molybdenum mononitride (MoN) (P63/mmc) was studied in DFT (r2SCAN), where its formation energy from the elements equals -0.5 eV atom⁻¹. In experiments on MoN (phase not stated), the formation enthalpy is -70 kJ/mol.

In2PSb (R3m) was studied in SevenNet-0 (machine-learned potential), where its elastic stiffness constant C44 equals 9.80 GPa, its highest Gamma-point phonon wavenumber of the calculated cell equals 278.9 1/cm, its Poisson's ratio (Hill) equals 0.360, its H_V (empirical estimate) equals 1.785 GPa, its longitudinal wave speed c_L in a polycrystal equals 3.269 km s⁻¹ and its shear sound speed (polycrystalline) equals 1.529 km s⁻¹.

A sheet of Sb2SSeTe (two layers, parallel, Te over S) was studied in PBE+D3(BJ), where its adhesion energy between the two layers equals 0.235 J m-2.

Within PET-OMat-S (machine-learned potential), Hf2Zr2NbVN6 (P3m1) (1 + 1 superlattice) (remark: not the ground state) is found to have a bulk modulus K of 244 GPa.

Within HSE06@PBE, a nanosheet of indium(II) sulfide (InS) (bilayer, parallel stacking, S over S) is found to have an ionisation energy of 6.7 eV.

A nanosheet of magnesium diiodide (MgI2) (2L, θ = 0°, I aligned over a deeper I atom) was studied in PET-MAD-S 1.6+D3(BJ) (machine-learned potential), where its adhesion energy between the two layers equals 0.190 J m-2.

Within DFT-PBEsol, PtIr (R-3m) (superlattice with a 2 + 2 repeat) is found to have a mean atomic volume of 15 Å³ per atom.

A nanosheet of indium(II) selenide (InSe) (bilayer, 180° twist, Se on top of Se) was studied in PBE+D3, where its CBM depth below vacuum equals 4.5 eV.

A nanosheet of Sc2SeTe2 (bilayer, parallel stacking, Te over Se) was studied in HSE03, where its theoretical band gap equals 1.0 eV.

Ga4PAsBi2 (Cm) was studied in DFT (r2SCAN), where its mean density of states in a window of roughly ±0.4 eV centred on E_F equals 0.095 states/eV per atom.

Within DFT-PBEsol, FeCr (P4/nmm) (superlattice with a 2 + 2 repeat) (remark: not the ground state) is found to have a bulk resistivity × MFP, directional mean of 5.809 10⁻¹⁶ Ω m², an in-plane ρ_0 × λ (⊥ c) of 5.438 10⁻¹⁶ Ω m² and a ρ_0 × λ (∥ c) of 6.726 10⁻¹⁶ Ω m².

A nanosheet of SnSb2Te4 (bilayer, parallel stacking, Te over Sb) was studied in DFT (LDA), where its ionisation energy equals 5.1 eV.